When the gas-phase proton-transfer reaction Hf(OH)₂I₂ + H₂O → Hf(OH)₃I + HI is calculated with r2SCAN-D4//ωB97X-D3(BJ) (remark: the same calculation in ωB97M-V missed its lab check on transition metals' reaction enthalpies), the ΔH_rxn at 298 K is 13.6 kJ mol⁻¹.

We ran transition-state theory on rev-vdW-DF2//r2SCAN+rVV10 on the ligand transfer F* + GeCl4 → Cl* + GeFCl3, which hands Cl to a top Sc atom (originally bonded to 5 F) on fivefold-coordinated site on ScF₃(100) (1.62 nm² surface cell) (remark: r2SCAN+rVV10 missed its lab check on barriers; the products lie above the transition state) and found that its log10 of the pseudo-first-order rate constant in s⁻¹ per free site, from the gas at 1 Torr and 150 °C is -0.3, its log10 of the pseudo-first-order rate constant in s⁻¹ per free site, from the gas at 1 Torr and 250 °C is -0.2, its log10 of the pseudo-first-order rate constant in s⁻¹ per free site, from the gas at 1 Torr and 350 °C is -0.1, its log10 k_ads→TS (s⁻¹) at 150 °C, adsorbed state as reactant is 7.9, its log10 k_ads→TS (s⁻¹) at 250 °C, adsorbed state as reactant is 8.8 and its log10 k_ads→TS (s⁻¹) at 350 °C, adsorbed state as reactant is 9.5.

When rock salt GaN with Be on 16.7% of the cation sites and Si on 16.7% of the cation sites (stress-free, one quasi-random Ga32Be8Si8N48 cell) is calculated with LDA (remark: the same calculation in HSE06 missed its lab check), the calculated electronic band gap (counting any defect levels) is 1.46 eV.

We ran PBEsol with a finer k-mesh on r2SCAN+rVV10 geometries on a polar tetragonal (P4mm) PbTiO₃(001) slab between the (001) faces of two short-circuited aluminum electrodes (16 cation planes thick, ending in TiO₂ below and PbO above, fcc Al strained to fit the film, abrupt single-domain model, polarized away from the top interface) (remark: the same calculation in HSE06 missed its lab check; an electrode reconstructed; sensitive to the k-mesh; carriers spilled into the film in r2SCAN+rVV10, so barriers and fields reflect a pinned band edge, not the interface) and found that its EC − EF at the interface that the polarisation points away from is 0.34 eV, its electron Schottky barrier height with polarization pointing toward the interface is -0.62 eV, its Φp (P pointing away from the interface) is 1.27 eV and its p-type SBH (polarization into the interface) is 2.23 eV.

When the band of the O-H stretch of hydrogen-bonded OH bonded to two Hf (the lower in wavenumber of 2 such; one mode per cell) at the reacting site after the step N-H* + HfCl4 → N-HfCl3* + HCl on aminated monoclinic HfO₂(001) with 3.8 bridging NH₂ and 3.8 bridging OH per square nanometre (cell area 1.1 nm²) is calculated with rev-vdW-DF2 (remark: such values missed their lab check in r2SCAN+rVV10; the product may have lower forms), the wave number (harmonic) is 2638 cm⁻¹.

We ran HSE06 on C on N's site next to C on N's site in BN (space group F-43m) (charge +1, spin 1/2, about C2v symmetry, nucleus: N with 4 B at 1.54 to 1.57 Å, 2.43 Å from the atom with the most spin, mean of 2 alike) and found that its atomic p spin population ρp (PAW sphere) is 0.061 electrons.

When the (211) cobalt disilicide surface (space group No. 225) (fluorite phase, 16.3 Å slab model, atomic positions optimized in a (1×1) cell, cleaved between atomic layers separated by 1.08 Å, each face exposing cobalt and silicon, for the silicon lying 0.78 Å deeper than the outermost atom) is calculated with r2SCAN, the outward displacement from the ideal bulk position is 0.08 angstrom, the displacement parallel to the surface from the ideal bulk site is 0.36 angstrom, the QTAIM atomic charge is 0.10 e and the shortest silicon-cobalt distance is 2.227 angstrom.

We ran r2SCAN ΔSCF on r2SCAN+rVV10 geometries on a surface N atom (bonded to 3 Al, and to C of the adsorbate; 0.1 Å above the adsorbate-free surface's top heavy atom; one of 2 alike) beside reacted dicobalt hexacarbonyl tert-butylacetylene (rearranged) on bare AlN(10-10) (coverage 0.59 per nm²) (remark: its lab check passed, but had no case like this; other products may be lower) and found that its N 1s binding energy (referenced to the vacuum level of the adsorbate-free surface, calibrated to one measured line) is 403.02 eV, its N 1s CLS relative to the substrate component is 1.92 eV, its initial-state contribution to the substrate-referenced nitrogen 1s binding-energy shift is 1.79 eV and its N 1s final-state shift vs. the substrate line is 0.13 eV.

We ran transition-state theory on r2SCAN+rVV10 on the reaction F* + SiMe3* → SiMe3F (ligand's removal by a reducing agent's fragment; following SiMe3F → SiMe3* + F*; the grafted Si is bonded to three W of the surface) on clean (110) surface of W (1.13 nm² surface cell) (remark: not checked against measurements; the products lie above the transition state) and found that its log10 of the rate coefficient for crossing the barrier, in s⁻¹, at 100 °C is 2.6, its log10 of the rate coefficient for crossing the barrier, in s⁻¹, at 200 °C is 4.9, its log10 of the rate coefficient for crossing the barrier, in s⁻¹, at 300 °C is 6.3 and its log10 of the rate coefficient for crossing the barrier, in s⁻¹, at 400 °C is 7.3.

When gaseous Ni(OH)(iPr-amd) (name: (N,N'-diisopropylacetamidinato)(hydroxo)nickel) is calculated with G0W0@ωB97X-D3(BJ)//ωB97X-D3(BJ) (remark: not checked against measurements), the binding energy of occupied level 31 counted down from the HOMO, degenerate levels counted once is 14.7 eV, the binding energy of occupied level 32 counted down from the HOMO, degenerate levels counted once is 14.8 eV, the binding energy of occupied level 33 counted down from the HOMO, degenerate levels counted once is 15.2 eV, the binding energy of occupied level 34 counted down from the HOMO, degenerate levels counted once is 15.3 eV, the binding energy of occupied level 35 counted down from the HOMO, degenerate levels counted once is 15.4 eV and the binding energy of occupied level 36 counted down from the HOMO, degenerate levels counted once is 15.5 eV.

When the polar Pca2₁ phase of ZrO₂ with 6.25 cat.% Nd and compensating vacancies on 1.56% of O sites ((001)-oriented film, ε = 0% (biaxial), one Zr₃₀Nd₂O₆₃ special quasirandom structure, monodomain, x1 along the long cell axis, x3 along P referenced to fluorite) is calculated with LDA (remark: not checked against measurements), the d33,f along the film normal is -5.32 pm/V.

We ran r2SCAN on an O atom (neighbours Ga at 1.89 Å (which has 4 O), Ga at 1.97 Å (4 O), Zn at 1.97 Å (4 O), Zn at 2.29 Å (4 O); 2.53 Å from the defect) at an O vacancy holding one H (charge +1; as H on metal; the missing O was bonded to 1 Ga and 3 Zn; nearest metals Zn at 1.7 Å, Zn at 2.0 Å, Ga at 2.1 Å, Zn at 2.9 Å and Ga at 3.4 Å) in amorphous Ga-Zn-O with Ga:Zn = 1:1 (remark: such values missed their lab check; a learned potential made the glass; the sign means little, as η is near 1) and found that its electric quadrupole coupling constant C_Q of the O-17 nucleus is -2.21 MHz and its quadrupole asymmetry parameter η is 0.93.

When an O atom (bonded to 1 In and 3 Zn at 1.94 to 2.36 Å) in a-InGaZnO (In:Ga:Zn = 1:3:6) (non-defective cell, melt-quench realization 8) is calculated with r2SCAN with semicore states (remark: such values missed their lab check; a learned potential made the glass), the electric quadrupole coupling constant C_Q of the O-17 nucleus is -2.77 MHz.

When V_Ga close to the coherent Al₀.₂₅Ga₀.₇₅N/GaN(0001) heterointerface, Al₀.₂₅Ga₀.₇₅N strained to GaN (GaN side of interface 2, the N-face (0001̄) of GaN facing Al₀.₂₅Ga₀.₇₅N, 4.2 Å in, 4 N neighbours) is calculated with HSE06 (remark: one site in one model; a metastable level; a broken-symmetry spin state; this method missed its lab check), the (+1/0) charge transition level above the VBM of GaN is 0.72 eV, the EC − Et (+1/0, GaN) is 2.49 eV, the (+1/0) charge transition level above the VBM of Al₀.₂₅Ga₀.₇₅N is 0.89 eV and the EC − Et (+1/0, Al₀.₂₅Ga₀.₇₅N) is 2.82 eV.

When a vacuum-separated ZrO₂ (011) slab containing 8 cation planes and constructed from the non-centrosymmetric orthorhombic structure (space group Pca2_1) (polar axis c, with 1 × (O added as a peroxide) on each face per 38 Å² cell, faces named by its polarization as cut) is calculated with r2SCAN+rVV10 (remark: not checked against measurements; the film left that phase as it relaxed, and what it became depends on the search; the bare film is only metastable), the energy to add oxygen from O₂ to the adsorbate-free film as peroxide, per added atom (negative if downhill) is -0.793 eV.

We ran HSE06-D3(BJ)//r2SCAN+rVV10 on the reaction O-AlMe(OiPr)* + OH → O-Al(OH)(OiPr)* + Me (ligand's substitution by a radical; following O-H* + AlMe2(OiPr) → O-AlMe(OiPr)* + CH4; the grafted Al is bonded to one O and one OH of the surface) on α-cristobalite SiO2(101) with 4.9 single silanols per nm² (1.63 nm² cell) (remark: not checked against measurements) and found that its reaction energy ΔE, separated reactants → separated products is -1.89 eV, its product-complex energy relative to the separated reactants (products adsorbed, not yet desorbed) is -2.23 eV and its E_des (product) is 0.34 eV.

When a surface Ge atom (bonded to 3 Ge, and to O of the adsorbate; 1.6 Å below the adsorbate-free surface's top heavy atom) beside reacted hexafluoroacetylacetone (enol) (turned into C5H3F6O3 (with OH from the slab, on Ge)) on Ge(100)-(2×1) with every dimer capped by one OH and one H, the OH groups aligned on one side of the row (coverage 0.78 × 10¹⁴ cm⁻²) is calculated with r2SCAN ΔSCF on r2SCAN+rVV10 geometries (remark: its lab check passed, but had no case like this; a 3p hole stands in for the 3d one; other products may be lower), the Ge 3d5/2 binding energy (referenced to the vacuum level of the adsorbate-free surface, calibrated to one measured line) is 34.50 eV, the Ge 3d5/2 CLS relative to the substrate component is 0.66 eV, the initial-state contribution to the substrate-referenced germanium 3d5/2 binding-energy shift is 0.44 eV and the Ge 3d5/2 final-state shift vs. the substrate line is 0.22 eV.

We ran r2SCAN on a hydroxyl's O at an O vacancy holding two H (charge +2) in a-InGaZnO (In:Ga:Zn = 3:1:1) (remark: such values missed their lab check; a learned potential made the glass; some sites include a lasting rearrangement of the glass) and found that its mean abs(C_Q) of ¹⁷O over 8 sites is 5.34 MHz, its min abs(C_Q) of ¹⁷O over 8 sites is 3.57 MHz, its 8-site maximum of the magnitude of C_Q = eQV_zz/h for O-17 is 6.42 MHz and its 1σ scatter of absolute ¹⁷O C_Q values over 8 sites is 0.93 MHz.

When Zn₂SnO₄ (P₄₁₂₂) with 12.5% Ti substitution for Sn (1.5×10²¹ cm⁻³) (periodically repeated neutral dopants, lattice constants fixed at the undoped r2SCAN values, no SOC) is calculated with LAK on r2SCAN geometries (remark: not checked against measurements), the mean energy of the second-lowest Ti d level in the conduction band above the valence band edge is 5.78 eV, the lowest energy of the second-lowest Ti d-like level lying in the conduction band, measured from the valence-band maximum is 5.38 eV, the maximum energy of the second-lowest Ti d level within the conduction band above the VBM is 6.22 eV, the occupation of the second Ti d level from the bottom within the conduction band is 0.0 % and the on-site Ti contribution to the second-lowest Ti d state in the conduction band is 44 %.

When a vacant O site paired with a Zr-on-La substitution in hexagonal lanthanum oxide (charge 0, spin 1/2, on the O site with 4 La at a mean 2.39 Å, about Cs symmetry, nucleus: La with 6 O at 2.37 to 2.78 Å, 3.51 Å from the atom with the most spin, mean of 2 alike) is calculated with DD-PBE0 on HSE06 geometries (remark: hardly checked against measurements for such a metal; this charge is never the stable one; the orbital term is left out, and may be large; the isotropic part lacks core polarization), the ¹³⁹La isotropic hyperfine coupling constant is 27.5 MHz and the b(¹³⁹La) (A∥ = a_iso + 2b) is -5.34 MHz.

When a Zn atom (bonded to 4 O at 1.92 to 2.13 Å) in amorphous Ga-Zn oxide (Ga:Zn = 1:5) (defect-free, quenched sample 5) is calculated with LAK on r2SCAN geometries (remark: such values missed their lab check; a learned potential made the glass), the zinc-67 quadrupolar coupling C_Q is 29.6 MHz.

When a Ga atom (bonded to 4 O; 3.76 Å from the defect) at interstitial H (charge -1; as H on metal; nearest metals Zn at 1.7 Å, In at 1.8 Å, In at 2.6 Å, In at 3.3 Å and Ga at 3.7 Å) in amorphous In-Ga-Zn oxide (In:Ga:Zn = 3:2:1) is calculated with r2SCAN (remark: not checked against measurements; a learned potential made the glass; usually not the lowest form at this charge; without the cell's charged background, about 0.2 eV higher per unit of positive charge; with the core hole its sign may differ), the ΔEB(Ga 1s, initial state) with respect to the pristine-film Ga average is 0.36 eV and the initial-state Ga 1s core-level shift (CLS) from the same atom's binding energy in the pristine structure is 0.08 eV.

When an O atom (neighbours Zn at 1.89 Å (which has 4 O), In at 2.01 Å (5 O), In at 2.12 Å (6 O)) in a-InGaZnO (In:Ga:Zn = 1:4:1) (non-defective cell, melt-quench realization 5) is calculated with LAK ΔSCF on r2SCAN geometries (remark: not checked against measurements; a learned potential made the glass), the O 1s core-level shift (CLS) from the mean O binding energy in the pristine film is -0.53 eV.

When an O atom (bonded to 3 Ga at 1.89 to 1.93 Å; 2.5 Å from the defect's centre; 6.1 Å into the β-Ga2O3 from the other interface) at an O vacancy (charge +2; 6.0 Å into the β-Ga2O3 from the interface) in a stack of amorphous Al₂O₃ on (2̄01) β-Ga₂O₃ is calculated with PBEsol ΔSCF on HSE06 geometries (remark: atoms' shifts narrowly missed their lab check; one small model of the interface; the glass has partly ordered), the O 1s core-level shift relative to the same atom in the defect-free structure is 0.88 eV, the initial-state O 1s binding energy shift relative to the same atom in the defect-free structure is 0.94 eV and the contribution of final-state screening to the oxygen 1s XPS shift compared with the same atom without the defect is -0.06 eV.

We ran rev-vdW-DF2 on RhF₃ adsorbed on (110)-oriented, Al/Rh-terminated RhAl after prior adsorption of 3.0 Cl atoms per nm² (surface cell area 1.01 nm²) and found that its shortest Rh(adsorbate)–Rh(surface) bond length is 2.54 angstrom, its nearest surface Al distance from adsorbate Rh is 3.10 angstrom, its nearest surface Al distance from adsorbate F is 1.81 angstrom and its maximum Rh–F bond distance in the adsorbate is 2.11 angstrom.

We ran ωB97X-D3(BJ) on the reactant complex of the protolysis reaction Nb(N(CH₃)₂)5 + H₂O₂ → Nb(N(CH₃)₂)4(OOH) + HN(CH₃)₂ in the gas phase (multiplicity: singlet) and found that its H–N distance (bond formed in the reaction) is 1.74 angstrom and its MBO of the H–N bond that forms in the reaction is 0.09.

When the vacancy paired with a substitutional Mn dopant in α-titanium (space group No. 194) (most stable configuration on the diffusion path) is calculated with RPBE (remark: a rival form or path lies close; the same calculation in PBEsol missed its lab check), the lowest principal value of the force dipole tensor (positive when it dilates the crystal) is -8.2 eV, the intermediate principal elastic dipole component (sign convention: positive = expansive) is -6.8 eV and the largest principal value of the elastic dipole tensor (positive for lattice expansion) is -5.4 eV.

When Ga diffusing by the vacancy mechanism in ScAl (space group No. 221) (Ga substituting for Sc together with an Sc vacancy as the initial state, whose lowest-energy solute-vacancy complex places Ga on an Al site) is calculated with RPBE on r2SCAN geometries (remark: the same calculation in r2SCAN missed its lab check; the whole cell distorts, so it may depend on the cell's size; an upper bound), the activation energy for diffusion with a frozen-in vacancy concentration is 0.84 eV.

When Cr diffusing by the vacancy mechanism in dimolybdenum carbide (space group No. 60) (replacing molybdenum, paired with a molybdenum vacancy, with a < c < b) is calculated with PBEsol on r2SCAN geometries, the local magnetic moment on Cr in the most stable configuration is 0 μ_B.

When an O vacancy near the interface of orthorhombic Hf0.5Zr0.5O2(100) on amorphous Al2O3 (2.1 Å into the orthorhombic Hf0.5Zr0.5O2 from interface 2, at a site bonded to 1 Hf + 2 Zr) is calculated with HSE06 (remark: one site in one model; this method missed its lab check), the isotropic Zr-91 hyperfine coupling constant of the atom with the largest spin density, charge state +1 is -241.9 MHz.

We ran r2SCAN+rVV10 on an O atom (in a molecule with no bond to the surface; bonded to C and Hf; O-C 1.42 Å, O-Hf 1.91 Å) of intact adsorbed Hf(OtBu)4 on β-Si3N4(0001) with 6.0 NH2 and 6.0 NH per nm² (coverage 0.67 per nm²) and found that its vertical position with respect to the top non-H surface atom prior to adsorption is 5.7 angstrom.

When an isolated 0.73 nm thick (100) slab of PtAl (space group No. 198) (6 atomic layers, Al/Pt termination on both surfaces, each cut 0.92 Å above the next Al/Pt layer, ordered Cl adlayer on the top surface at 4.2 atoms/nm², T = 300 K, transport along the higher-conductance in-plane <100> direction, projected onto atomic spheres) is calculated with r2SCAN, the layer-resolved ballistic conductance fraction (layer 6 from the top, mixed Al–Pt plane) is 15.0 %.